DFT results

With r2SCAN meta-GGA, we obtain for BaLa2Pt3Sn3 (R32) (remark: doubtful: the cell and its end members may not have kept one structure) a mixing enthalpy with respect to P6̄m2 BaPtSn and P6̄m2 LaPtSn of 36.16 meV atom⁻¹.